{"compound": "otherwise H-covered Si(001)-2×1", "system": "reaction SbH3(g) → SbH2* + H* (dissociative adsorption; SbH2 goes to the Ge atom and H to the Si atom) at the two atoms of one dimer (bare Si and bare Ge), 2.36 nm² cell", "method": "RPBE//r2SCAN+rVV10", "remark": "r2SCAN+rVV10 missed its lab check on barriers", "activation barrier (from the adsorbed state) [eV]": 0.27, "transition-state energy (relative to the separated reactants) [eV]": -0.03, "reverse barrier [eV]": 1.79}
{"compound": "H/Si(110) surface, H-covered everywhere but the reaction site", "system": "reaction PH3(g) → PH2* + H* (dissociative adsorption) at two top atoms that surface each other across a trough (bare Si and bare Si), periodic surface cell, 1.25 nm²", "method": "r2SCAN+rVV10", "remark": "this method missed its lab check on barriers; no saddle was found; the barrier from the intact adsorbed state is unknown", "activation barrier (from the start of the path) [eV]": 0.00}
{"compound": "a-HfO2 (6.7 OH/nm²)", "system": "reaction HfCp2Me2 → Hf(C5H5)2Me* + Me* (HfCp2Me2 = bis(cyclopentadienyl)dimethylhafnium), simulation cell cross-section 1.19 nm²", "method": "rev-vdW-DF2//r2SCAN+rVV10", "remark": "r2SCAN+rVV10 missed its lab check on barriers; a lower path may exist; one patch of a glass that a learned potential made", "activation barrier (from the adsorbed state) [eV]": 1.38, "transition-state energy (relative to the separated reactants) [eV]": 0.37}
{"compound": "NH2/NH-terminated β-Si3N4(10-10) (4.5 NH2/nm², 4.5 NH/nm²)", "system": "etch step (*N)3Si(NH2) + HF(g) → (*N)3SiF + NH3(g) (HF replacing NH2), supercell cross-section 1.32 nm²", "method": "HSE06-D3(BJ)//r2SCAN+rVV10", "remark": "r2SCAN+rVV10 missed its lab check on barriers; a higher saddle may lie on the way; the saddle covers only a later part of the step", "activation barrier (from the adsorbed state) [eV]": 1.18, "transition-state energy (relative to the separated reactants) [eV]": 0.38}
{"compound": "uncovered monoclinic ZrO2 (-111)", "system": "ligand transfer O* + NbCl5 → O-NbCl4* + Cl*, which hands Cl to a top Zr atom (originally bonded to 6 O), 1.33 nm^2 surface supercell", "method": "r2SCAN+rVV10", "remark": "not checked against measurements; a higher saddle may lie on the way", "activation barrier (from the adsorbed state) [eV]": 0.39, "transition-state energy (relative to the separated reactants) [eV]": -2.97, "reverse barrier [eV]": 0.67}
{"compound": "α-cristobalite SiO2(101) with 4.9 single silanols per nm²", "system": "etch step (*O)3Hf(OH) + HF(g) + H2O(g) → (*O)3HfF + H2O(g) + H2O(g) (HF replacing OH, with H2O as the proton's relay; Hf in place of the reacting Si atom), 1.63 nm² cell", "method": "HSE06-D3(BJ)//r2SCAN+rVV10", "remark": "r2SCAN+rVV10 missed its lab check on barriers; a barrierless path may exist; the saddle may be that of another motion", "activation barrier (from an intermediate) [eV]": 0.60, "transition-state energy (relative to the separated reactants) [eV]": -1.49, "reverse barrier (from an intermediate) [eV]": 0.77, "overall barrier (largest rise from any state to a later one, desorption included) [eV]": 1.61}
{"compound": "clean W(110)", "system": "reaction CF3COOH → C2OF3* + O* + H* (in which further bonds part too), simulation cell cross-section 1.13 nm²", "method": "r2SCAN+rVV10", "remark": "this method missed its lab check on barriers", "activation barrier (from the adsorbed state) [eV]": 0.64, "transition-state energy (relative to the separated reactants) [eV]": -1.86}
{"compound": "(10-14) CoCl2", "system": "ligand transfer Cl* + Zn(C2H5)2 → C2H5* + ZnCl(C2H5), which hands C2H5 to a top Co atom (originally bonded to 5 Cl), 1.49 nm^2 surface supercell", "method": "HSE06-D3(BJ)//r2SCAN+rVV10", "remark": "r2SCAN+rVV10 missed its lab check on barriers; a lower path may exist; a spin crossing wasn't calculated", "activation barrier (from the adsorbed state) [eV]": 0.79, "transition-state energy (relative to the separated reactants) [eV]": 0.01}
{"compound": "amorphous Al2O3 with 7.2 OH per nm², carrying the product of Mo(cht)(CO)3 → Mo(cht)(CO)2* + CO", "system": "reaction Mo(cht)(CO)2* + H2 → Mo(cht)(CO)2(H2) (which leaves the surface), 1.11 nm² cell", "method": "rev-vdW-DF2//r2SCAN+rVV10", "remark": "not checked against measurements; one patch of a glass that a learned potential made; the slab has a lower form", "activation barrier (from the adsorbed state) [eV]": 0.83, "transition-state energy (relative to the separated reactants) [eV]": 0.70, "reaction energy (from the separated reactants to the adsorbed products) [eV]": 0.33, "reaction energy (from the separated reactants to the separated products) [eV]": 1.26, "desorption energy of the gaseous product [eV]": 0.93}
{"compound": "amorphous InGaZnO4 with 6.9 OH per nm²", "system": "reaction O-H* + HfCl4 → O-HfCl3* + HCl (first ligand exchange), 1.16 nm² cell", "method": "ωB97M-V//r2SCAN+rVV10", "remark": "r2SCAN+rVV10 missed its lab check on barriers; a more strongly bound state lies off this path; one patch of a glass that a learned potential made", "activation barrier (from the adsorbed state) [eV]": 1.37, "overall barrier (largest rise from any state to a later one, desorption included) [eV]": 1.39}